Simulation summary

crystal & case & method & remark & polar displacement of the cations relative to the anions in the film's middle (in-plane magnitude) [Å] & polar displacement of the cations relative to the anions in the film's middle (out-of-plane magnitude) [Å] \\
\hline
a free-standing (100) film of 3 cation layers cut from antipolar orthorhombic (Pbca) ZrO2 & indexed on a 10.1 × 5.3 × 5.1 Å cell, bare & r2SCAN+rVV10 & not checked against measurements; it may have no barrier to the lower form; only metastable & 0.118 & 0.022 \\
freestanding (010)-oriented monoclinic Hf0.5Zr0.5O2 (P21/c) thin film with a thickness of 6 cation layers & Hf and Zr in alternate planes, at -1.5% biaxial strain, bare & r2SCAN+rVV10 & not checked against measurements & 0.030 & 0.006 \\